{"compound": "chlorine-modified amorphous InGaZnO4 (bare starting surface, 1.7 substitutions/nm², each replacing one O with 2 Cl)", "system": "reaction O(surface) + 2 HCl(g) → 2 Cl(surface) + H2O(g), 1.16 nm² slab cell", "method": "RPBE//r2SCAN+rVV10", "remark": "not checked against measurements; one patch of a glass that a learned potential made", "mean reaction energy (from zero up to this coverage) [eV]": -2.12, "mean reaction energy (from 0.9 per nm² up to this coverage) [eV]": -1.99}
{"compound": "antipolar Pbca phase of HfO2 with 6.25% Te substitution on the cation sublattice", "system": "zero stress, one Hf30Te2O64 special quasirandom structure (SQS)", "method": "LDA", "remark": "not checked against measurements", "computed band gap (counting any defect levels) [eV]": 3.25}
{"compound": "CH3N(CH2)CH3* decomposition to N(CH3)2* + CH2* on an Al-terminated γ-TiAl(110) slab", "method": "optB88-vdW//rev-vdW-DF2", "remark": "not checked against measurements", "reaction energy (each species adsorbed separately) [eV]": -0.74}
{"compound": "an isolated pair of neutral Cs and Os atoms", "system": "lowest electronic state found, relative to the separate atoms", "method": "scalar-relativistic MP2", "remark": "not checked against measurements", "interaction energy (1.1 Å apart) [eV]": 213.1}
{"compound": "In–N oxidation by H2O2(aq) in InN modeled as the InCl2(H2O)-NH2 cluster", "system": "stepwise oxidative pathway, 1 M etchant, 3 added explicit waters", "method": "ωB97M-V/SMD//B3LYP-D4", "remark": "this method missed its lab check; probably too high, as this functional overestimates saddles with a long O-O bond; the metal has fewer neighbors than in many solids, so may react far more easily than its film; the metal may hold too few waters; ωB97M-V's barriers on metals are below measured ones", "Gibbs energy barrier at 25 °C (largest rise from the reactants or any minimum reached first) [kJ/mol]": 141.3, "log10 of the Eyring rate per bond in s⁻¹ (25 °C, 1 mol/L of etchant)": -12.0}
{"compound": "gas-phase reaction GaH3 + H2S → GaH2(SH) + H2", "method": "transition-state theory on ωB97M-V//PBE0-D3(BJ)", "remark": "not checked against measurements; the barrier from the reactants' complex may be much higher", "log10 of the rate per molecule in s⁻¹ under 100 Pa of the co-reactant (200 °C)": -1.0, "log10 of the rate per molecule in s⁻¹ under 100 Pa of the co-reactant (300 °C)": -0.2, "log10 of the rate per molecule in s⁻¹ under 100 Pa of the co-reactant (400 °C)": 0.4}
{"compound": "amorphous Ga-Zn oxide (Ga:Zn = 5:1)", "system": "O atom (bonded to 2 Ga and 1 Zn at 1.85 to 2.12 Å), defect-free, quenched sample 1", "method": "HSE06 on r2SCAN geometries", "remark": "such values missed their lab check; a learned potential made the glass", "quadrupole coupling C_Q of ¹⁷O [MHz]": 5.82}
{"compound": "O-vacancy defect near the Al2O3–4H-SiC(0001) interface", "system": "depth 5.3 Å in a-Al2O3 from interface 2 with the C face (000-1) of 4H-SiC, site with 3 Al neighbours", "method": "r²SCAN", "remark": "one site in one model; not converged with the cell's size; a lower structure may be missing; the same calculation in HSE06 missed its lab check", "transition level above valence band of 4H-SiC (+2/0) [eV]": 1.78}
{"compound": "alpha-quartz SiO2", "space_group": "P3221, No. 154", "system": "Si-site Zn (Zn_Si), lowest formation energy configuration for each q", "method": "HSEsol", "remark": "not checked against measurements", "transition level above valence band (0/-1) [eV]": 2.41}
{"compound": "gas-phase dissociative ionization e⁻ + MoCl3(OiPr) → MoCl2(OiPr) + Cl⁺ + 2 e⁻", "method": "B2GP-PLYP-D3(BJ)//ωB97X-D3(BJ)", "remark": "not checked against measurements", "thermochemical threshold energy at 0 K [eV]": 16.38}
{"compound": "C11b WSi2 with P substituted on Si sites at the (112)[1-10] symmetric tilt grain boundary", "system": "0.82 nm² per solute atom", "method": "r²SCAN", "remark": "not checked against measurements; the solute relaxes over 1 Å off that site", "segregation energy from a substitutional site in bulk WSi2 (negative if bound) (most stable site) [eV]": -0.91}
{"compound": "gaseous TaCl2(OH)", "system": "name: dichloro(hydroxo)tantalum", "method": "ωB97M-V//ωB97X-D3(BJ)", "remark": "a ground state's spin is unsure; spin-contaminated", "ground-state spin multiplicity": 1}
{"compound": "beta-Ga2O3", "space_group": "C2/m, No. 12", "system": "Ga-site Cu (Cu_Ga), Ga site with 6 O ligands, mean bond length 2.00 Å, net spin moment 2 μB when the charge is 0 and 1 μB when it is -1", "method": "r2SCAN + one-dimensional multiphonon theory with HSE06 coupling", "remark": "the host also self-traps holes; from an extrapolated curve; other routes probably dominate; such values missed their lab check badly, and real capture can be far faster", "direct multiphonon capture cross-section at 300 K (hole capture at charge -1) [cm²]": 5.6e-17}
{"compound": "amorphous MoO3 with 4.1 OH per nm² (a model of molybdenum's native oxide)", "system": "reaction O-[C3H9Si]* + MoO2Cl2 → O-MoOCl2(O[C3H9Si])* at a full inhibitor layer of (dimethylamino)trimethylsilane (bound by SiMe3(NMe2) + H* → SiC3H9* + C2H7N; 2.7 per nm²), 1.46 nm² cell, gas at 10 Pa", "method": "transition-state theory on ωB97M-V//r2SCAN+rVV10", "remark": "not checked against measurements; from a constrained structure, not a true saddle; one patch of a glass that a learned potential made; with estimated vibrations", "log10 of the rate constant of the reaction from the adsorbed state in s⁻¹ (400 °C)": 5.5}
{"compound": "hydroxylated ZrO2 (monoclinic) (001), 7.5 bridging OH/nm^2", "system": "reaction O-HfCl3* + H2O → O-HfCl2(OH)* + HCl (co-reactant's ligand exchange; following O-H* + HfCl4 → O-HfCl3* + HCl; the grafted Hf is bonded to two O and one OH of the surface), in-plane supercell area 1.07 nm²", "method": "transition-state theory on rev-vdW-DF2//r2SCAN+rVV10", "remark": "r2SCAN+rVV10 missed its lab check on barriers; a higher saddle may lie on the way; a lower path may exist; other bonds change too; the barrier may be largely the molecule's release from another site; the products lie above the transition state", "log10 of the rate constant of crossing the barrier in s⁻¹ (from the adsorbed state, 400 °C)": 5.4}
{"compound": "gas-phase dissociation ZnCl(hfac)⁺ → Zn(hfac)⁺ + Cl", "system": "hfac: hexafluoroacetylacetonato", "method": "ωB97M-V//ωB97X-D3(BJ)", "remark": "not checked against measurements", "dissociation energy at 0 K [eV]": 2.29}